DFT results

| Formula | Symmetry | Case | Functional | Result |
|---|---|---|---|---|
| Au2In3Sb (gold indium antimonide) | P-4m2 | Ga_Au center, 1 in 8 | DFT-r2SCAN | density of states N(E) averaged over approximately E_F ± 0.4 eV 0.354 states/eV per atom |
| In3AlP2As2 | Fmm2 | - | r2SCANh | mean atomic volume 25.3 Å³/atom |
| sodium peroxide | Immm | - | HISS | theoretical direct gap E_g,dir 5.248 eV |
| Fe5Si3 (iron silicide) | Im-3m | Mn_Fe center (next to 8 Fe), 5% Mn | PBEsol+SOC | density of states N(E) averaged over approximately E_F ± 0.4 eV 0.571 states/eV per atom; net spin magnetisation per cell 14.54 μ_B; maximum site-projected spin moment 2.472 μ_B; maximum magnitude of the site-projected orbital moment 0.050 μ_B |
| Si5Ge2Sn3 | Imm2 | P_Ge center (next to 4 Sn), 1 in 6 | DFT-PBEsol | density of states N(E) averaged over approximately E_F ± 0.4 eV 0.208 states/eV per atom |
| SrPt2ZnIn | I-4m2 | Hg substituting for Zn, 1 in 5 | DFT-PBEsol | energy of substitution 0.35 eV |
| SrCo2GeP | I4mm | neutral Co_i center, 25-atom cell | SG4 | density of states N(E) averaged over approximately E_F ± 0.4 eV 0.637 states/eV per atom |
| La3Co2Ni4 | C2/m | (010) surface, 4.0 Å film | r2SCAN+rVV10 | density of states N(E) averaged over approximately E_F ± 0.2 eV 0.675 states/eV per atom; DOS spin polarization near E_F -14.43 %; maximum site-projected spin moment 1.826 μ_B |